Computed values

crystal; space group; case; theory; mean O 1s binding energy with a core hole in HSE06 [eV]
W2Sn3O9; P21/c; element: O; HSE06, with a core hole and no reference; 528.63
Hf6Al6Ga6ScLa6Ca6SbO48; R-3; element: O; HSE06, with a core hole and no reference; 528.91
Au2BaO2; I41/amd; element: O; HSE06, with a core hole and no reference; 528.12
Ga12Sc7La12SbO48; R-3; element: O; HSE06, with a core hole and no reference; 528.63
Fe2Sb4O9C4F24; C2; element: O; HSE06, with a core hole and no reference; 529.17
schafarzikite-type zinc antimonite; -; element: O; HSE06, with a core hole and no reference; 527.69
Al16Ba8O31; P1; element: O; HSE06, with a core hole and no reference; 529.26